r2SCAN+rVV10 gives NaSi2N3 in Imm2, #44 an E_form of -1.17 eV atom⁻¹.
HSE06 predicts that CdSnAs2 in P-4m2 has a calculated band gap of 0.00 eV. In experiments on CdSnAs2 (chalcopyrite, I-42d), the band gap is 0.26 eV.
r²SCAN gives the (010) Hf5ScN3 surface in C2/m, #12 a surface formation energy of 2.31 J m-2.
r²SCAN gives YHf2VO8 in I222 an E_form of -3.47 eV atom⁻¹.
r²SCAN predicts that VMgO2 in P2/m, #10 has a B_0 of 177 GPa.
PBEsol gives a neutral nitrogen vacancy (V_N) in Nb3Zr5N8 in Im-3m, #229 (N-rich growth conditions) a defect formation energy of 1.08 eV.
r2SCAN+rVV10 gives MoTaS in P4/nmm, #129 an E_form of -0.57 eV atom⁻¹.
HSE06 predicts that Ba18Y11RhMo6O54 in P-1 has a calculated band gap of 1.79 eV.
r2SCANh gives ReMo7Mg23CuN32 in P1, #1 (anion: N) a hydrolysis energy (forming NH3) of -2.34 eV per H₂O.
r²SCAN gives TiZr3C4 in C2/m, #12 a modulus of rigidity (G) of 170 GPa and a Young's modulus (Y) of 411 GPa.
HSE06 gives Na3MoO5H in Pnma, #62 a calculated minimum direct band gap of 5.04 eV, a bandgap calculated with spin–orbit coupling (SOC) of 5.00 eV, a calculated density of 2.89 g cm⁻³ and an energy relative to competing phases of 16 meV/atom.
r2SCAN+rVV10 gives Na2Ge2Se5 in Pna2_1, #33 an E_form of -0.71 eV atom⁻¹.